## isolated Ge adatom on the bare AlN(10-10) surface
r²SCAN+rVV10 results
adatom–N bond length (shortest) at the lowest-barrier diffusion transition state: 1.95 Å
transition-state height above the clean surface's topmost atom, for the lowest-barrier hop: 1.84 Å
Bader partial charge at the lowest-barrier hop's transition state: 0.05 e
adatom spin moment magnitude (Hirshfeld) at the lowest-barrier hopping saddle point: 0.01 μ_B